Cu8BaAs4 (space group I4/m) (r²SCAN geometry) was studied in r2SCAN + Boltzmann transport with a constant mean free path (remark: this method missed its lab check; so anisotropic that a polycrystal's value can lie far from the mean), where its ordinary Hall coefficient R_0 at 295 K in a weak field parallel to a (negative for electron-like carriers) equals 4.74 ×10⁻¹⁰ m³/C, its weak-field ordinary Hall constant at 295 K for a c-axis field (positive if hole-like) equals 2.12 ×10⁻¹⁰ m³/C and its direction-averaged initial slope dρ_H/dB of the ordinary Hall resistivity at 295 K (negative if electron-like) equals 3.86 ×10⁻¹⁰ m³/C.
Within r2SCAN+rVV10, the etch step (*N)2(*NH)Si(OH) + HF(g) → (*N)2(*NH)SiF + H2O(g) (HF replacing OH, with a neighbouring group of the surface as the proton's relay) on OH/NH-terminated β-Si3N4(0001) (6.0 OH/nm², 6.0 NH/nm²) (1.50 nm² supercell) (remark: this method missed its lab check on barriers; a higher saddle may lie on the way; the saddle covers only a later part of the step; the saddle covers only part of the step; the surface is metastable, as it has a lower form) is found to have an E_a,rev (from adsorbed products) of 2.09 eV.
Within PBEsol ΔSCF on r2SCAN+rVV10 geometries, an O atom (in OH; bonded to H, and to Si of the surface; donating an H bond to O) of reacted H2O2 (split into CH4O (with CH3 from the slab, with no bond to the surface) and OH (on Si)) on α-cristobalite SiO2(101) slab terminated by 2.4 Me3SiO and 2.4 OH groups per nm² of surface (at a coverage of 0.61/nm²) (remark: not checked against measurements; one of several forms of this termination; other products may be lower) is found to have an O 1s CLS vs. gaseous H2O2 (O site bonded to H and O) of -4.76 eV.
Within r2SCAN+rVV10, AlMe2Cl adsorbed on bare monoclinic WO3(001) (molecularly adsorbed at 0.92 per nm²) (remark: not checked against measurements; at best metastable, as a reacted form is lower in r2SCAN+rVV10) is found to have an E_ads (vs. ½ [AlMe2Cl]2) of -1.07 eV.
Within PBE0-D3(BJ)//ωB97X-D3(BJ), the gas-phase ion-pair formation e⁻ + HfCl3(OEt) → HfCl3⁻ + OEt⁺ (rearranged) + e⁻ (remark: not checked against measurements) is found to have a 0 K thermochemical threshold energy of 10.39 eV.
A vacancy on the Ga sublattice next to Si on the Ga site (VGa–SiGa) in wurtzite GaN (space group P63mc) (q = -2) was studied in r2SCAN meta-GGA (remark: such values missed their lab check, which had only other elements), where its initial-state ΔE_B(Ga 2p) w.r.t. perfect crystal (avg. of 2 atoms at r = 2.7 Å from defect center, lower-valued of 2 site types at this r) equals -0.90 eV, its gallium 2p initial-state chemical shift in binding energy, referenced to the perfect lattice and averaged over the 2 atoms in the higher-valued of 2 distinct sets lying 2.7 Å from the centre of the defect equals -0.80 eV, its ΔE_B(Ga 2p) relative to the perfect crystal (initial state, mean of 2 atoms 3.5 Å from the defect centre) equals -1.10 eV, its initial-state ΔE_B(Ga 2p) w.r.t. perfect crystal (avg. of 3 atoms at r = 4.2 Å from defect center, lower-valued of 2 site types at this r) equals -1.10 eV, its initial-state Ga 2p core-level binding energy shift relative to the pristine crystal for an atom 4.2 Å from the defect center (higher value of 2 inequivalent site types at that distance) equals -0.31 eV and its Ga 2p XPS binding energy shift from the pristine host (initial-state approximation, one atom 4.7 Å away from the defect center) equals -1.11 eV.
Within r2SCAN+rVV10, a shorted capacitor of tetragonal (P4mm) KNbO3 (001) between LaO-ended LaNiO3(001) electrodes (17 cation planes thick, ending in NbO2, cubic perovskite LaNiO3 strained to fit the film, abrupt single-domain model, planes counted from the interface that the polarization points away from) (remark: not checked against measurements) is found to have a mean QTAIM charge of the cations in cation plane 1 of 2.80 e, a mean QTAIM charge of the cations in cation plane 2 of 0.83 e, a mean QTAIM charge of the cations in cation plane 3 of 2.85 e, a mean QTAIM charge of the cations in cation plane 4 of 0.83 e, a mean QTAIM charge of the cations in cation plane 5 of 2.85 e and a mean QTAIM charge of the cations in cation plane 6 of 0.83 e.
Cu in place of one Si atom 2.7 Å below the Si-terminated hexagonal MoSi2(10-11) surface was studied in rev-vdW-DF2 (remark: this method missed its lab check on pure metals), where its reaction energy ΔE for host + Cu(s) → Cu-substituted host + Si(s) equals 0.98 eV and its solute segregation energy (zero at the corresponding site 4.5 Å deep, negative where this site is more stable) equals -0.11 eV.
Within optB86b-vdW, a bilayer of α-In2Se3-type In2S3 (fourfold side down) in AbBcA CaAbC stacking (registry given bottom first, anions in caps) (remark: not checked against measurements; rough, as the gap is nearly or fully closed; a layer's own planes slip at some shifts, so it may keep its form only by symmetry) is found to have a potential step ΔV (upper minus lower vacuum) of -2596.4 mV, a wavenumber of the rigid-layer shear mode of 14.0 cm-1 and an interlayer breathing frequency ω_LB in the rigid-layer model of 26.1 cm-1.
Be in an interstitial position (Be(i)) in c-Si (total magnetization (μB): 1 for q = +1, 0 for q = 0, metastable minimum for q = 0) was studied in HSE06 hybrid DFT (remark: such values missed their lab check), where its Franck–Condon shift d_FC in charge state +1, from the geometry of charge state 0 equals 0.05 eV, its Huang–Rhys factor in charge state +1, starting from the geometry of charge state 0 equals 1.9, its accepting-mode phonon energy ħΩ for charge state +1, along the +1/0 configuration coordinate equals 26 meV, its Franck–Condon shift d_FC in charge state 0, from the geometry of charge state +1 equals 0.04 eV, its Huang–Rhys factor in charge state 0, starting from the geometry of charge state +1 equals 1.8 and its accepting-mode phonon energy ħΩ for charge state 0, along the +1/0 configuration coordinate equals 24 meV.
A vacancy on the Ga sublattice (VGa) in zinc blende GaP (-1 charge state, spin-1, near-C_3v symmetry) was studied in PBEsol on HSE06 geometries, where its net unpaired spin on all gallium atoms combined equals 0.24 electrons and its net unpaired spin on all phosphorus atoms combined equals 1.76 electrons.
Within r2SCAN meta-GGA, fcc Rh(111) surface with one O adatom per surface cell (periodic surface cell of 100 Å²) (remark: not checked against measurements) is found to have a fraction of reflected electrons with conserved in-plane wavevector of 0.66 and a proportion of electrons scattered into another band on reflection of 0.39.